Calculated properties

Formula, System, Functional, Remark, Magnitude of the electrostatic potential step across a lone α-In2Se3 layer on this lattice [V], C11 component of the monolayer's 2D stiffness tensor [N/m], C12 component of the monolayer's 2D stiffness tensor [N/m]
a bilayer of α-In2Se3 (fourfold side up) on α-In2Se3 (fourfold side down) sliding from AbBcA BaCcB to AbBcA CbAaC stacking, "at -1% biaxial strain, sites lettered from the bottom, anions in capitals", r2SCAN+rVV10, not checked against measurements, 1.379, 80.3, 33.8